First-principles data

According to PET-OMat-S (machine-learned potential), Sc2GaAlN4 [P2/m] (+1% [100] uniaxial strain) has a volume of 10.4 Å³ per atom.
According to optB86b-vdW, ScPdAg4 [F-43m] has a volume of 17.9 Å³ per atom.